DFT results

We ran r2SCAN+rVV10 with PBEsol's Born charges and ε∞ on perovskite-phase BaTiO3 ((110) film at -2% biaxial strain, space group Amm2, pseudocubic axes a ≤ b, single domain at 0 K and fixed strain) (remark: this method missed its lab check; the cell is polar, so this may be a frozen ferroelectric's response) and found that its mean static permittivity is 122, its static permittivity normal to the film is 34.7, its static permittivity along a is 41.0, its static permittivity along b is 41.2 and its static permittivity along c is 284.

We ran PBEsol on monoclinic (P21/c) HfO2 with Y on 6.25% of the cation sites and compensating vacancies on 1.56% of the O sites (clamped to the polar phase's (001) plane at -3% biaxial strain, in its own lowest orientation, one quasi-random Hf30Y2O63 cell) (remark: not checked against measurements) and found that its mean static permittivity (at fixed strain) is 17.1, its static permittivity normal to the film (at fixed strain, with its long axis along the film's normal and its twofold axis in the film's plane) is 15.0, its mean optical permittivity is 4.95, its lowest principal static permittivity (at fixed strain) is 14.6, its middle principal static permittivity (at fixed strain) is 17.7 and its highest principal static permittivity (at fixed strain) is 18.8.

When P42/nmc tetragonal Hf0.5Zr0.5O2, Sm on 12.5% of cation sites, compensating O vacancies on 3.12% of O sites (stress-free, one quasi-random Hf14Zr14Sm4O62 cell) is calculated with r2SCAN+rVV10 (remark: this method missed its lab check; the tetragonal cell is distorted, and is tetragonal only on average; nearer to cubic than to tetragonal), the mean static permittivity (at fixed strain) is 30.3, the lowest principal static permittivity (at fixed strain) is 25.5, the middle principal static permittivity (at fixed strain) is 30.2 and the highest principal static permittivity (at fixed strain) is 35.2.

We ran r2SCAN+rVV10 with PBEsol's Born charges and ε∞ on a (001)-oriented rock-salt MgO/BeO superlattice (3 and 1 cation planes in turn, stress-free, space group P21, pseudocubic axes a ≤ b, single domain at 0 K and fixed strain) (remark: not checked against measurements; functionals disagree over twofold along one direction; functionals give different space groups; r2SCAN+rVV10 misses the rise in permittivity seen in real (Be,Mg)O films) and found that its mean static permittivity is 10.1, its static permittivity normal to the layers is 12.0, its static permittivity along a is 9.03, its static permittivity along b is 9.35 and its static permittivity along c is 12.0.